crystal & symmetry & case & theory & remark & result \\
\hline
MgInGa4O8 & F-43m & - & HSE06 & - & calculated energy band gap 0.00 eV \\
Y3PdAg2 & P-3m1 & (11-20) surface, 5.0 Å film & PBEsol & - & surface energy per unit area 1.06 J m-2 \\
MnFeTi3O8 & Cm & - & PBEsol & not the ground state & ΔE$_f$ -2.49 eV/atom \\
CdHgZn2Se4 & Pmm2 & Li substituting for Hg, 1 in 4 & r²SCAN & - & a-axis lattice constant 4.114 Å; b 8.228 Å; lattice parameter c 5.983 Å; average nearest-neighbor distance at the 4-coordinate dopant site 2.513 Å; relative change in volume per atom -1.775 % \\
CoNiCu2 & P3m1 & (11-20) surface, 7.4 Å film & HSE06 & - & electronic DOS in a window of about ±0.2 eV centered on the Fermi energy 0.237 states/eV per atom; spin polarisation of the electronic states near the Fermi level 5.23 %; largest local magnetic moment (spin contribution) 2.275 μB \\
Ca$_2$Pt$_4$AgGa$_3$ & P-4m2, tetragonal & neutral Pt vacancy (V$_\text{Pt}$) (site 3 of 3), 40-atom cell & r²SCAN & - & electronic DOS in a window of about ±0.4 eV centered on the Fermi energy 0.342 states/eV per atom \\
NaNpCO5 & Pmn21 & neutral Na interstitial, 32-atom cell & PBEsol & - & total magnetic moment per cell 9 μB; largest local magnetic moment (spin contribution) 1.715 μB \\
In$_3$Al$_3$As$_4$Sb$_2$ & Cm, monoclinic & neutral O interstitial defect (O$_\text{i}$), 36-atom cell, from the pure elements & MACE-MPA-0 (machine-learned potential) & - & defect formation energy -1.86 eV \\